Task: estimate the DFT (r2SCAN) result for monoclinic Ca2N2S [C2/c].
Answer: magnetic moment 0.00 μB per atom

Q: What does DFT (r2SCAN) give for Mg3Pd3In2 [Immm] (remark: elastically unstable)?
A: The stiffness matrix element C44 is 35.8 GPa, the stiffness matrix element C55 is -1.7 GPa and the stiffness matrix element C66 is 35.0 GPa.